| Crystal | System | Method | Remark | Refractive index | n_max − n_min |
|---|---|---|---|---|---|
| ordered scheelite-type bismuth iron molybdate | using the r²SCAN-relaxed structure | HSE | on the structure from r²SCAN, of the electrons alone, at long wavelengths | 2.26 | 0.0964 |